DFT results

transition-state theory on rev-vdW-DF2//r2SCAN+rVV10 predicts that the reaction [C2H3O2]* + Mo(C6H6)2 → [C2H3O2]Mo(C6H6)* + C6H6 at a full inhibitor layer of acetic acid (bound by AcOH + OH* → C2H3O2* + H2O; 3.4 per nm²), less one molecule per cell, on amorphous SiO2 with 4.1×10¹⁴ OH/cm² (1.45 nm² cell, gas at 10 Pa) (remark: not checked against measurements; from a constrained structure, not a true saddle; one patch of a glass that a learned potential made; the slab has a lower form; with estimated vibrations) has an Arrhenius activation energy for reaction from the adsorbed state (250 °C) of 1.64 eV and a log10(k/s⁻¹) from the adsorbed state at 250 °C of -3.8.